A sheet of MoS2 (+0.5% uniaxial strain in its plane, at right angles to a shortest lattice vector) was studied in HSE, where its calculated smallest direct gap equals 2.127 eV. BaCaSn₂O₆ (#123) was studied in HSE06@PBE, where its calculated smallest direct gap equals 4.325 eV. Within rev-vdW-DF2, AgBiTeCl₂ (#63) is found to have a calculated smallest direct gap of 1.593 eV. Within HSE06@PBE, Hf₂ZrO₆ (#164) is found to have a calculated smallest direct gap of 5.634 eV.